Calculated properties

According to r2SCAN+D4, the (1 0 0) face of MgCd2Hg2S5 (I-4m2, tetragonal) (4.1 Å film) has an ionization energy of 6.03 eV.